## K2MnNb6Cl18 (space group R-3)
r²SCAN+U results
dE_g/dP: 1.9 meV/GPa
computed volumetric deformation potential of the energy gap: -0.05 eV
computed direct-gap volume deformation potential a_V: -0.04 eV
logarithmic volume derivative of the magnetic moment: 0.00
B: 28.9 GPa

## osmium tetrabromide (OsBr4) (space group Pbca)
r²SCAN+rVV10 results
dE_g/dP: -6.1 meV/GPa
computed volumetric deformation potential of the energy gap: 0.10 eV
computed direct-gap volume deformation potential a_V: 0.06 eV
logarithmic volume derivative of the magnetic moment: 0.29
B: 16.4 GPa

## YBiO4 (space group I41/a)
DFT-r2SCAN results
dE_g/dP: 14.6 meV/GPa
computed volumetric deformation potential of the energy gap: -1.94 eV
computed direct-gap volume deformation potential a_V: -2.22 eV
B: 133 GPa

## C7H7CuINO2 (space group P21/c)
r²SCAN+rVV10 results
dE_g/dP: -121 meV/GPa
computed volumetric deformation potential of the energy gap: 1.63 eV
computed direct-gap volume deformation potential a_V: 1.63 eV
B: 13.4 GPa